crystal & system & method & remark & initial-state O 1s binding energy relative to the average for oxygen in the defect-free film [eV] & O 1s binding energy shift in the initial-state approximation, relative to the same atom without the defect [eV] \\
\hline
amorphous Ga-Zn oxide (Ga:Zn = 5:1) & O atom (bonded to 2 Ga and 1 Zn; 2.60 Å from the defect) at an O vacancy holding two H (charge 0; as two H on metals; the missing O was bonded to 2 Ga and 1 Zn; nearest metals Ga at 1.7 Å, Ga at 1.9 Å, Zn at 2.0 Å, Ga at 3.0 Å and Ga at 3.2 Å) & r²SCAN & not checked against measurements; a learned potential made the glass; with the core hole its sign may differ & -0.49 & -0.25 \\
amorphous phase of In-Ga-Zn-O with 10:1:1 cation stoichiometry & O atom (bonded to 3 In and 1 Zn; 2.76 Å from the defect) at an O vacancy holding one H (charge -1; as H on metal; the missing O was bonded to 4 In; nearest metals In at 2.0 Å, In at 2.0 Å, In at 2.5 Å, In at 2.5 Å and Zn at 3.4 Å) & r²SCAN & not checked against measurements; a learned potential made the glass; it may ionize in a larger cell; metals trap two of the electrons, and in HSE06 such forms are almost never as stable as charge +1; without the cell's charged background, about 0.2 eV higher per unit of positive charge; with the core hole its sign may differ & 0.05 & -0.09 \\
amorphous phase of In-Ga-Zn-O with 4:1:1 cation stoichiometry & O atom (bonded to 4 In; to 3 In without the defect; 3.92 Å from the defect) at an O vacancy holding one H (charge +1; as H on metal; the missing O was bonded to 3 In; nearest metals In at 2.1 Å, In at 2.2 Å, In at 2.9 Å, In at 3.7 Å and In at 3.7 Å) & r²SCAN & not checked against measurements; a learned potential made the glass; without the cell's charged background, about 0.2 eV higher per unit of positive charge; with the core hole its sign may differ & 0.01 & 0.28 \\
amorphous In-Zn-O with In:Zn = 1:2 & O atom (bonded to 1 In and 3 Zn; to 1 In and 4 Zn without the defect; 3.54 Å from the defect) at an O vacancy holding one H (charge +1; as H on metal; the missing O was bonded to 4 Zn; nearest metals Zn at 1.9 Å, Zn at 1.9 Å, Zn at 2.4 Å, Zn at 3.1 Å and Zn at 3.2 Å) & r²SCAN & not checked against measurements; a learned potential made the glass; without the cell's charged background, about 0.2 eV higher per unit of positive charge; with the core hole its sign may differ & 0.07 & -0.07 \\
amorphous InGaZnO4 of low density (5.53 g/cm³) & O atom (bonded to 1 In, 1 Ga and 2 Zn; 2.74 Å from the defect) at two interstitial H from a split H2 (charge 0; as one H on metal and a hydroxyl; the metals nearest to either H are Zn at 1.6 Å, Ga at 2.4 Å, Zn at 2.5 Å, Ga at 2.6 Å and Zn at 2.7 Å) & r²SCAN & not checked against measurements; a learned potential made the glass; with the core hole its sign may differ & 0.11 & 0.06 \\
amorphous In-Ga-Zn oxide (In:Ga:Zn = 1:3:6) & O atom (bonded to 1 In, 1 Ga and 1 Zn; to 1 In, 2 Ga and 1 Zn without the defect; 2.60 Å from the defect) at an O vacancy holding two H (charge +2; as one H on metal and a hydroxyl; the missing O was bonded to 1 Ga and 3 Zn; nearest metals Ga at 1.6 Å, Zn at 2.1 Å, Zn at 2.1 Å, Zn at 2.6 Å and In at 3.4 Å) & r²SCAN & not checked against measurements; a learned potential made the glass; without the cell's charged background, about 0.2 eV higher per unit of positive charge; with the core hole its sign may differ & 0.11 & 0.54 \\
amorphous Ga-Zn-O with Ga:Zn = 1:5 & O atom (bonded to 1 Ga and 3 Zn; 2.82 Å from the defect) at an O vacancy holding one H (charge +1; as H on metal; the missing O was bonded to 2 Ga and 1 Zn; nearest metals Ga at 1.7 Å, Zn at 2.0 Å, Ga at 2.9 Å, Zn at 3.1 Å and Ga at 3.4 Å) & r²SCAN & not checked against measurements; a learned potential made the glass; without the cell's charged background, about 0.2 eV higher per unit of positive charge; with the core hole its sign may differ & 0.60 & 0.00 \\
amorphous In-Ga-O with In:Ga = 1:1 & O atom (bonded to 2 In and 1 Ga; 2.67 Å from the defect) at interstitial H (charge -1; as H on metal; nearest metals In at 1.8 Å, In at 2.2 Å, In at 2.5 Å, Ga at 3.0 Å and Ga at 3.2 Å) & r²SCAN & not checked against measurements; a learned potential made the glass; usually not the lowest form at this charge; without the cell's charged background, about 0.2 eV higher per unit of positive charge; with the core hole its sign may differ & -0.52 & -0.16 \\
amorphous phase of In-Ga-Zn-O with 1:3:2 cation stoichiometry & O atom (bonded to 3 Ga; 2.77 Å from the defect) at interstitial H (charge -1; as H on metal; nearest metals Ga at 1.8 Å, In at 1.9 Å, Ga at 3.1 Å, Ga at 3.3 Å and Ga at 3.3 Å) & r²SCAN & not checked against measurements; a learned potential made the glass; usually not the lowest form at this charge; includes a lasting rearrangement of the glass; without the cell's charged background, about 0.2 eV higher per unit of positive charge; with the core hole its sign may differ & 0.94 & -0.06 \\
amorphous phase of In-Ga-Zn-O with 2:3:1 cation stoichiometry & O atom (bonded to 1 In, 1 Ga and 2 Zn; 2.91 Å from the defect) at an O vacancy (charge 0; the missing O was bonded to 2 Ga and 1 Zn; nearest metals Ga at 0.9 Å, Ga at 2.0 Å, Zn at 2.2 Å, Zn at 2.9 Å and Ga at 3.2 Å) & r²SCAN & not checked against measurements; a learned potential made the glass; includes a lasting rearrangement of the glass; with the core hole its sign may differ & 0.12 & 0.12 \\
amorphous In-Ga oxide (In:Ga = 1:5) & O atom (bonded to 4 Ga; 2.86 Å from the defect) at an O vacancy holding one H (charge +1; as H on metal; the missing O was bonded to 3 Ga; nearest metals Ga at 1.8 Å, Ga at 2.0 Å, Ga at 2.1 Å, Ga at 3.1 Å and Ga at 3.6 Å) & r²SCAN & not checked against measurements; a learned potential made the glass; without the cell's charged background, about 0.2 eV higher per unit of positive charge; with the core hole its sign may differ & -0.03 & -0.11 \\
amorphous-phase Ga$_2$O$_3$ & O atom (bonded to 3 Ga; 3.07 Å from the defect) at an O vacancy (charge 0; the missing O was bonded to 3 Ga; nearest metals Ga at 1.5 Å, Ga at 1.6 Å, Ga at 2.1 Å, Ga at 3.2 Å and Ga at 3.4 Å) & r²SCAN & not checked against measurements; a learned potential made the glass; with the core hole its sign may differ & 0.61 & 0.25 \\